Compound  Symmetry  Case  Theory  Remark  Total magnetic moment per cell [μ_B]  Largest on-site spin moment [μ_B]
GaAl2P3  P3m1  Ge substituting for Ga, 25% Ge  PBEsol  doubtful  0.443  0.060